Relaxed structures from a DFT study of Sn substituting for Ru at the Σ3 (111)[1-10] symmetric tilt grain boundary in CsCl-type RuAl

They can include metastable forms and reference structures, such as a clean host or a free molecule. Learned potentials proposed many of the starting structures, and made any amorphous part.

A bicrystal and its third vector (Al56Ru55Sn), relaxed in r2SCAN:
112
Lattice="8.4373 0 0 4.2186 7.3069 0 0 -0.0001 25.096" pbc="T T T"
Al 4.221 1.22 -0.002
Al 8.435 1.22 -0.002
Al 6.328 4.87 -0.002
Ru 2.109 0.001 1.149
Ru 4.215 3.656 1.164
Ru 8.441 3.656 1.164
Ru 10.547 7.304 1.164
Al 2.109 2.431 1.959
Al 6.328 2.436 1.953
Al 4.223 6.092 1.959
Al 8.433 6.092 1.959
Ru 4.222 1.22 2.606
Ru 8.434 1.221 2.605
Ru 6.328 4.868 2.606
Ru 10.546 4.872 2.599
Al 2.11 0.001 3.73
Al 4.217 3.655 3.761
Al 8.439 3.655 3.761
Al 10.547 7.305 3.761
Ru 2.11 2.436 4.485
Ru 6.329 2.436 4.482
Ru 4.219 6.09 4.485
Ru 8.438 6.09 4.485
Al 4.225 1.222 5.357
Al 8.431 1.222 5.357
Al 6.328 4.865 5.357
Al 10.547 4.872 5.369
Ru 2.11 0.001 6.204
Ru 4.209 3.66 6.252
Ru 8.449 3.66 6.253
Ru 10.547 7.295 6.252
Al 2.11 2.435 7.128
Al 6.328 2.436 7.093
Al 4.22 6.09 7.128
Al 8.437 6.09 7.128
Ru 4.214 1.216 7.978
Ru 8.442 1.216 7.978
Ru 6.328 4.878 7.978
Ru 10.547 4.872 8.031
Al 2.11 0.001 8.639
Al 4.21 3.659 8.767
Al 8.447 3.659 8.768
Al 10.547 7.297 8.767
Ru 6.329 2.437 9.737
Ru 2.11 2.382 9.94
Ru 4.266 6.117 9.941
Ru 8.391 6.118 9.94
Al 4.354 1.297 10.455
Al 8.304 1.297 10.456
Al 6.33 4.717 10.456
Al 10.546 4.872 10.582
Sn 2.11 0.001 11.331
Ru 4.215 3.659 11.414
Ru 8.443 3.659 11.416
Ru 10.548 7.302 11.414
Al 6.328 2.437 12.462
Al 2.109 2.487 12.675
Al 4.175 6.064 12.675
Al 8.482 6.065 12.675
Ru 6.328 0.027 13.76
Ru 4.241 3.64 13.76
Ru 8.414 3.641 13.762
Ru 6.329 7.306 13.831
Al 4.195 1.204 14.559
Al 8.462 1.204 14.559
Al 6.327 4.9 14.56
Al 10.547 4.873 14.585
Ru 6.328 2.436 15.174
Ru 2.109 2.464 15.278
Ru 4.195 6.076 15.278
Ru 8.461 6.076 15.279
Al 2.109 0.001 16.358
Al 6.328 0.001 16.36
Al 4.219 3.654 16.361
Al 8.437 3.654 16.362
Ru 4.224 1.222 17.104
Ru 8.432 1.222 17.104
Ru 6.328 4.866 17.105
Ru 10.547 4.872 17.134
Al 2.109 2.433 17.98
Al 6.328 2.436 17.967
Al 4.222 6.092 17.98
Al 8.435 6.091 17.98
Ru 2.11 0.001 18.851
Ru 6.328 0.002 18.857
Ru 4.219 3.654 18.857
Ru 8.436 3.653 18.857
Al 4.218 1.218 19.733
Al 8.438 1.218 19.733
Al 6.328 4.873 19.733
Al 10.546 4.872 19.744
Ru 2.109 2.436 20.609
Ru 6.328 2.436 20.607
Ru 4.219 6.09 20.609
Ru 8.436 6.09 20.61
Al 2.109 0.001 21.339
Al 6.328 0 21.345
Al 4.218 3.654 21.345
Al 8.438 3.655 21.346
Ru 4.219 1.219 22.485
Ru 8.437 1.219 22.485
Ru 6.328 4.871 22.485
Ru 10.547 4.872 22.489
Al 2.109 2.437 23.139
Al 6.328 2.436 23.138
Al 4.218 6.089 23.139
Al 8.438 6.089 23.139
Ru 2.109 0.001 23.929
Ru 6.328 -0.001 23.939
Ru 4.218 3.654 23.939
Ru 8.438 3.654 23.939
Al 10.547 4.872 25.092

A bicrystal and its third vector (Al28Ru27Sn), relaxed in r2SCAN:
56
Lattice="4.2186 0 0 0 7.3069 0.008 -0.0003 0.0273 25.2585" pbc="T T T"
Ru 2.11 0.004 1.139
Ru 0 3.661 1.151
Al 2.109 2.439 1.943
Al 0 6.098 1.944
Ru 0 1.228 2.593
Ru 2.11 4.876 2.591
Al 2.11 0.006 3.726
Al 0 3.663 3.754
Ru 2.11 2.444 4.471
Ru 0 6.095 4.469
Al 0 1.23 5.329
Al 2.11 4.872 5.35
Ru 2.11 7.304 6.212
Ru 0 3.668 6.256
Al 2.11 2.445 7.097
Al 0 6.095 7.112
Ru 0 1.221 7.945
Ru 2.11 4.889 8.007
Al 2.11 7.311 8.664
Al 0 3.68 8.796
Ru 2.11 2.38 9.81
Ru 0 6.158 9.989
Al 0 1.389 10.366
Al 2.109 4.707 10.492
Sn 2.11 7.293 11.422
Ru 0 3.67 11.505
Al 2.109 2.549 12.716
Al 0 6.063 12.918
Ru 2.109 0.051 13.937
Ru 0 3.673 13.895
Al 0 1.238 14.699
Al 2.11 4.94 14.726
Ru 2.109 2.51 15.398
Ru 0 6.12 15.499
Al 2.11 0.056 16.486
Al 0 3.702 16.497
Ru 0 1.276 17.264
Ru 2.109 4.918 17.288
Al 2.109 2.484 18.118
Al 0 6.143 18.139
Ru 2.109 0.053 18.999
Ru 0 3.703 19.006
Al 0 1.268 19.885
Al 2.109 4.925 19.894
Ru 2.11 2.488 20.755
Ru 0 6.14 20.76
Al 2.109 0.052 21.489
Al 0 3.705 21.497
Ru 0 1.27 22.629
Ru 2.109 4.924 22.633
Al 2.11 2.49 23.288
Al 0 6.142 23.291
Ru 2.109 0.055 24.08
Ru 0 3.71 24.089
Al 0 1.249 25.242
Al 2.11 4.9 25.243

A bicrystal and its third vector (Al14Ru13Sn), relaxed in r2SCAN:
28
Lattice="4.2186 0 0.0009 2.1093 3.6535 0.0003 0.0056 -0.0013 25.8651" pbc="T T T"
Ru 2.11 0.004 1.119
Al 2.11 2.439 1.919
Ru 4.221 1.221 2.567
Al 2.111 0.003 3.717
Ru 2.111 2.439 4.445
Al 4.22 1.221 5.305
Ru 2.111 0.003 6.206
Al 2.111 2.439 7.077
Ru 4.221 1.221 7.949
Al 2.111 0.003 8.701
Ru 2.112 2.438 9.933
Al 4.221 1.22 10.32
Sn 2.113 0.002 11.713
Al 2.116 2.437 13.67
Ru 2.116 0.001 14.334
Al 4.226 1.219 15.291
Ru 2.117 2.437 16.142
Al 2.117 0.001 16.996
Ru 4.226 1.219 17.876
Al 2.117 2.437 18.732
Ru 2.116 0.002 19.573
Al 4.225 1.22 20.475
Ru 2.116 2.438 21.34
Al 2.116 0.002 22.071
Ru 4.225 1.22 23.198
Al 2.117 2.438 23.875
Ru 2.117 0.002 24.665
Al 4.223 1.221 25.817
